Computed values

DFT-PBE run on Ti (titanium) (Cmcm, orthorhombic) finished: N(E) within ~0.4 eV of EF = 1.259 states/eV per atom
DFT-PBE run on Ge7Si3 (P1, triclinic), neutral germanium monovacancy (site 6 of 7), 30-atom simulation cell (remark: doubtful) finished: net spin magnetic moment per cell = 0.141 μ_B, highest spin magnetic moment among all atomic sites = 0.008 μ_B
DFT-PBE run on Zn6SeTe5 (C2, monoclinic), (100)-oriented surface, slab thickness = 19.1 Å finished: conduction band minimum below the vacuum level = 3.66 eV
DFT (LDA) run on AgInS2 (silver indium disulfide) (P3m1, trigonal), (11-20)-oriented surface, slab thickness = 6.1 Å finished: ionization potential = 5.61 eV